We ran EAM (force field) on MoPt4W (space group #123) and found that its single-crystal elastic constant C44 is 62.19 GPa, its ν (Hill average) is 0.409, its polycrystalline P-wave velocity is 3.634 km s⁻¹, its S-wave velocity of the polycrystalline material is 1.426 km s⁻¹ and its Debye temperature Θ_D from the average sound velocity is 192.7 K.

We ran MACE-MPA-0 (machine-learned potential) on In4Sc5Zr (space group #123) (remark: doubtful: it relaxed to a cell whose proportions differ from the given one's by over 8%) and found that its single-crystal elastic constant C44 is 58.31 GPa, its ν (Hill average) is 0.266, its polycrystalline P-wave velocity is 4.472 km s⁻¹, its S-wave velocity of the polycrystalline material is 2.526 km s⁻¹ and its Debye temperature Θ_D from the average sound velocity is 294.5 K.

We ran Stillinger-Weber (force field) on CdTe2Zn (space group #122) and found that its single-crystal elastic constant C44 is 25.07 GPa, its ν (Hill average) is 0.314, its polycrystalline P-wave velocity is 3.598 km s⁻¹, its S-wave velocity of the polycrystalline material is 1.874 km s⁻¹ and its Debye temperature Θ_D from the average sound velocity is 198.6 K.

When In2Rh2Sn (space group #127) is calculated with MACE-MPA-0 (machine-learned potential), the single-crystal elastic constant C44 is 47.04 GPa, the ν (Hill average) is 0.432, the polycrystalline P-wave velocity is 3.636 km s⁻¹, the S-wave velocity of the polycrystalline material is 1.260 km s⁻¹ and the Debye temperature Θ_D from the average sound velocity is 159.1 K.